1. tetragonal RhRu<sub>2</sub>V<sub>5</sub> in I4/mmm: r²SCAN ε<sub>2</sub>^inter(0.5 eV) 101, ε<sub>2</sub>^inter(0.75 eV) 57, ε<sub>2</sub>^inter(1 eV) 48, ε<sub>2</sub>^inter(1.25 eV) 44, ε<sub>2</sub>^inter(1.5 eV) 36, ε<sub>2</sub>^inter(2 eV) 37
2. monoclinic Al<sub>2</sub>In<sub>4</sub>Sr<sub>3</sub> in C2/m: r²SCAN ε<sub>2</sub>^inter(0.5 eV) 46, ε<sub>2</sub>^inter(0.75 eV) 24, ε<sub>2</sub>^inter(1 eV) 19, ε<sub>2</sub>^inter(1.25 eV) 24, ε<sub>2</sub>^inter(1.5 eV) 24, ε<sub>2</sub>^inter(2 eV) 28